Computed values

With r2SCAN-L, we obtain for CrF3 (R-3c) a computed least direct gap of 2.52 eV. Calculations on Mn2ZnAs2 (P-3m1) (on the r2SCAN structure) with G₀W₀@r2SCAN+U yield a computed least direct gap of 1.28 eV.